Computed values

CoFe in Imma, (001) surface, 15.9 Å film by DFT (LDA) (remark: doubtful: it includes the strain energy of another functional's geometry) => surface energy σ 3.10 J m⁻²
ordered Ga$_{0.5}$Al$_{0.5}$As$_{0.5}$Sb$_{0.5}$ in P3m1, (11$\bar{2}$0) face, t$_{film}$ = 6.3 Å by DFT-PBE => surface energy σ 0.46 J m⁻²
rock-salt PbTe, (110) face, t$_{film}$ = 9.1 Å by DFT (r2SCAN) (remark: doubtful: it includes the strain energy of another functional's geometry) => surface energy σ 0.26 J m⁻²
tantalum tungsten silicide (TaWSi$_{4}$) in Cmmm, (100) face, t$_{film}$ = 4.6 Å by DFT-PBEsol => surface energy σ 2.36 J m⁻²
ordered LiCl$_{0.6}$Br$_{0.4}$ in R$\bar{3}$m, (11$\bar{2}$0) face, t$_{film}$ = 5.4 Å by DFT-PBE (remark: doubtful: it includes the strain energy of another functional's geometry) => surface energy σ 0.34 J m⁻²
PdAu$_{3}$ intermetallic in I4/mmm, (100) face, t$_{film}$ = 4.1 Å by EAM (force field) => surface energy σ 1.18 J m⁻²
Se in Pbam, (110) face, t$_{film}$ = 14.5 Å by r²SCAN+D4 (remark: doubtful: it includes the strain energy of another functional's geometry) => surface energy σ 0.02 J m⁻²; vs experiment: Se (P3121): mean surface energy = 0.291 J/m² (sessile drop)
W$_{5}$Mo$_{2}$ intermetallic in C2/m, (001) face, t$_{film}$ = 5.3 Å by EAM (force field) => surface energy σ 2.72 J m⁻²
AgCuIn$_{4}$ intermetallic in I422, (100) face, t$_{film}$ = 13.5 Å by DFT (r2SCAN) => surface energy σ 0.58 J m⁻²
β-TaNO, (010) face, t$_{film}$ = 10.1 Å by r²SCAN+D3(BJ)-ATM => surface energy σ 3.62 J m⁻²
InGa$_{2}$SbAs$_{2}$ in P3m1, (11$\bar{2}$0) face, t$_{film}$ = 6.4 Å by DFT-PBE => surface energy σ 0.47 J m⁻²
Ga$_{2}$AlAsSb$_{2}$ in P3m1, (11$\bar{2}$0) face, t$_{film}$ = 4.2 Å by SCAN (remark: doubtful: it includes the strain energy of another functional's geometry) => surface energy σ 0.49 J m⁻²
Co$_{4}$Pd$_{3}$ intermetallic in C2/m, (100) face, t$_{film}$ = 10.4 Å by MEAM (force field) => surface energy σ 2.20 J m⁻²
Pt2GeSi in Pmn21, (100) surface, 5.4 Å film by SevenNet-l3i5 (machine-learned potential) => surface energy σ 1.15 J m⁻²
EuGe2-type SrGe$_{2}$, (11$\bar{2}$0) face, t$_{film}$ = 8.2 Å by DFT (LDA) (remark: doubtful: it includes the strain energy of another functional's geometry) => surface energy σ 0.90 J m⁻²
Cu$_{2}$GeTe$_{3}$ in Imm2, (100) face, t$_{film}$ = 8.5 Å by SevenNet-0 (machine-learned potential) => surface energy σ 0.24 J m⁻²
rubidium tin fluoride (Rb$_{2}$SnF$_{6}$) in P$\bar{3}$m1, (10$\bar{1}$0) face, t$_{film}$ = 5.4 Å by CHGNet 0.3.0+D3(BJ) (machine-learned potential) => surface energy σ 0.28 J m⁻²
yttrium tantalum oxide (YTaO$_{4}$) in P2/c, (010) face, t$_{film}$ = 10.7 Å by DFT-PBEsol (remark: doubtful: it includes the strain energy of another functional's geometry) => surface energy σ 0.81 J m⁻²
TaSiAs in P4/nmm, (100) face, t$_{film}$ = 7.0 Å by DFT-PBE (remark: doubtful: it includes the strain energy of another functional's geometry) => surface energy σ 1.98 J m⁻²
TlI in Fm-3m, (001) surface, 7.1 Å film by revPBE => surface energy σ 0.02 J m⁻²
double perovskite Ba$_{2}$YTaO$_{6}$ in Fm$\bar{3}$m, (110) face, t$_{film}$ = 6.0 Å by MACE-MPA-0+D3(BJ) (machine-learned potential) => surface energy σ 1.52 J m⁻²
α-NiS in P63/mmc, (11-20) surface, 5.1 Å film by DFT (LDA) => surface energy σ 0.93 J m⁻²
tungsten molybdenum nitride (WMoN) in R3m, (11$\bar{2}$0) face, t$_{film}$ = 4.3 Å by DFT-PBEsol => surface energy σ 3.10 J m⁻²
molybdenum nitride (MoN) in I4/mmm, (110) face, t$_{film}$ = 6.0 Å by DFT-PBE => surface energy σ 1.63 J m⁻²
lithium gallium oxide (LiGaO$_{2}$) in I4$_{1}$/amd, (001) face, t$_{film}$ = 8.5 Å by DFT (LDA) (remark: doubtful: it includes the strain energy of another functional's geometry) => surface energy σ 1.38 J m⁻²
Sn3SeTe2 in P-3m1, (10-10) surface, 15.1 Å film by MACE-MPA-0 (machine-learned potential) => surface energy σ 0.22 J m⁻²
beta-MoSi2 in P6222, (0001) surface, 8.8 Å film by revPBE (remark: doubtful: it includes the strain energy of another functional's geometry) => surface energy σ 1.91 J m⁻²
Sn2Si3C2Ge3 in Cm, (010) surface, 7.5 Å film by DFT (LDA) (remark: doubtful: it includes the strain energy of another functional's geometry) => surface energy σ 1.08 J m⁻²
cubic AlSb, (110) face, t$_{film}$ = 15.2 Å by PET-OMat-S (machine-learned potential) => surface energy σ 0.55 J m⁻²
Ni2GeSi in Pmn21, (100) surface, 6.7 Å film by DFT-PBEsol => surface energy σ 1.91 J m⁻²
NiMn intermetallic in R$\bar{3}$m, (10$\bar{1}$0) face, t$_{film}$ = 4.9 Å by DFT (r2SCAN) (remark: doubtful) => surface energy σ 3.01 J m⁻²
lithium vanadium aluminum oxide (Li$_{2}$VAlO$_{4}$) in Pmmn, (100) face, t$_{film}$ = 10.1 Å by r²SCAN+D3(BJ)-ATM (remark: doubtful: it includes the strain energy of another functional's geometry) => surface energy σ 0.91 J m⁻²